First-principles data

We ran r²SCAN on the 12 In atoms in a-InZnO (In:Zn = 1:5) (pristine structure from quench run 6) (remark: such values missed their lab check, which had only other elements; a learned potential made the glass) and found that its all-site mean magnitude of C_Q (e²qQ/h) for ¹¹⁵In is 195 MHz, its average absolute nuclear quadrupole coupling constant (C_Q) of ¹¹⁵In for the 5 sites with 5-fold oxygen coordination is 185 MHz and its average absolute nuclear quadrupole coupling constant (C_Q) of ¹¹⁵In for the 6 sites with 6-fold oxygen coordination is 193 MHz.
When the 12 In atoms in amorphous In-Ga-Zn oxide (In:Ga:Zn = 1:3:2) (defect-free, quenched sample 6) is calculated with r²SCAN (remark: such values missed their lab check, which had only other elements; a learned potential made the glass), the all-site mean magnitude of C_Q (e²qQ/h) for ¹¹⁵In is 212 MHz, the average absolute nuclear quadrupole coupling constant (C_Q) of ¹¹⁵In for the 6 sites with 5-fold oxygen coordination is 256 MHz and the average absolute nuclear quadrupole coupling constant (C_Q) of ¹¹⁵In for the 6 sites with 6-fold oxygen coordination is 168 MHz.
We ran LAK on r2SCAN geometries on amorphous In-Ga-Zn oxide (In:Ga:Zn = 3:1:1) (defect-free) (remark: such values missed their lab check, which had only other elements; a learned potential made the glass) and found that its mean absolute C_Q(¹¹⁵In), avg. of 8 quenched samples is 199 MHz, its average absolute indium-115 quadrupole coupling constant C_Q (smallest of 8 quenched samples) is 184 MHz, its mean absolute ¹¹⁵In quadrupolar coupling constant C_Q (maximum of 8 quenched samples) is 212 MHz and its 1σ of the mean absolute ¹¹⁵In C_Q over 8 quenched samples is 9 MHz.
We ran HSE06 on r2SCAN geometries on the 24 In atoms in amorphous In-Zn oxide (In:Zn = 1:2) (defect-free, quenched sample 7) (remark: such values missed their lab check, which had only other elements; a learned potential made the glass) and found that its all-site mean magnitude of C_Q (e²qQ/h) for ¹¹⁵In is 201 MHz, its average absolute nuclear quadrupole coupling constant (C_Q) of ¹¹⁵In for the 8 sites with 5-fold oxygen coordination is 200 MHz and its average absolute nuclear quadrupole coupling constant (C_Q) of ¹¹⁵In for the 16 sites with 6-fold oxygen coordination is 202 MHz.
We ran r²SCAN on the 48 In atoms in a-InGaO (In:Ga = 2:1) (pristine structure from quench run 6) (remark: such values missed their lab check, which had only other elements; a learned potential made the glass) and found that its all-site mean magnitude of C_Q (e²qQ/h) for ¹¹⁵In is 205 MHz, its average absolute nuclear quadrupole coupling constant (C_Q) of ¹¹⁵In for the 20 sites with 5-fold oxygen coordination is 206 MHz and its average absolute nuclear quadrupole coupling constant (C_Q) of ¹¹⁵In for the 26 sites with 6-fold oxygen coordination is 206 MHz.
We ran HSE06 on r2SCAN geometries on the 24 In atoms in a-InGaZnO (In:Ga:Zn = 2:1:3) (pristine structure from quench run 3) (remark: such values missed their lab check, which had only other elements; a learned potential made the glass) and found that its all-site mean magnitude of C_Q (e²qQ/h) for ¹¹⁵In is 191 MHz, its average absolute nuclear quadrupole coupling constant (C_Q) of ¹¹⁵In for the 8 sites with 5-fold oxygen coordination is 169 MHz and its average absolute nuclear quadrupole coupling constant (C_Q) of ¹¹⁵In for the 14 sites with 6-fold oxygen coordination is 205 MHz.
We ran HSE06 on r2SCAN geometries on a-InGaZnO (In:Ga:Zn = 5:1:6) (defect-free) (remark: such values missed their lab check, which had only other elements; a learned potential made the glass) and found that its mean absolute C_Q(¹¹⁵In), avg. of 7 quenched samples is 207 MHz, its average absolute indium-115 quadrupole coupling constant C_Q (smallest of 7 quenched samples) is 193 MHz, its mean absolute ¹¹⁵In quadrupolar coupling constant C_Q (maximum of 7 quenched samples) is 232 MHz and its 1σ of the mean absolute ¹¹⁵In C_Q over 7 quenched samples is 13 MHz.
When the 18 In atoms in a-InZnO (In:Zn = 1:3) (pristine structure from quench run 5) is calculated with HSE06 on r2SCAN geometries (remark: such values missed their lab check, which had only other elements; a learned potential made the glass), the all-site mean magnitude of C_Q (e²qQ/h) for ¹¹⁵In is 210 MHz, the average absolute nuclear quadrupole coupling constant (C_Q) of ¹¹⁵In for the 7 sites with 5-fold oxygen coordination is 213 MHz and the average absolute nuclear quadrupole coupling constant (C_Q) of ¹¹⁵In for the 9 sites with 6-fold oxygen coordination is 197 MHz.